MgAl2 [Cmmm], neutral Al vacancy (site 3 of 3), 36-atom cell, Mg-rich by r2SCAN -> E_form 0.86 eV
HfZrN2 [P-1], neutral N vacancy (next to 4 Hf and 2 Zr), 32-atom cell, from the pure elements by r2SCAN (remark: doubtful: it includes the strain energy of another functional's geometry) -> E_form 3.48 eV
lithium iridium rhenium oxide (Li2IrReO6) [R3, rhombohedral], neutral O interstitial (O_i), 40-atom cell, chemical potentials of the pure elements by PBEsol -> E_form 1.61 eV
GaAl2As2Sb [P3m1, trigonal], neutral vacant Ga site (VGa), 24-atom cell, chemical potentials of the pure elements by PBE (remark: doubtful: it includes the strain energy of another functional's geometry) -> E_form 2.50 eV